Computed values

| Crystal | Space group | Case | Theory | Remark | Mass-weighted displacement ΔQ between the charge states (+1/0) [amu^½ Å] | Largest displacement of an atom between the charge states (+1/0) [Å] |
|---|---|---|---|---|---|---|
| quartz (SiO₂) | P3₂21 | Hᵢ–C_Si complex, net spin 0 μB at charge +1 and 1 μB at charge 0, in a metastable form at charge 0 | DD-r2SCAN | one charge is never the lowest (negative U) | 3.11 | 0.68 |